Simulation summary

- Ta (Im-3m), under a constant hydrostatic pressure of 8 GPa, in tension along [111], other stresses relaxed, stress and strain counted from the hydrostatic state: PBEsol true tensile stress (at 1% tensile strain) 2.28 GPa, true tensile stress (at 2.5% tensile strain) 5.50 GPa, true tensile stress (at 5% tensile strain) 9.94 GPa, true tensile stress (at 7.5% tensile strain) 12.4 GPa, true tensile stress (at 10% tensile strain) 13.7 GPa, true tensile stress (at 12.5% tensile strain) 16.8 GPa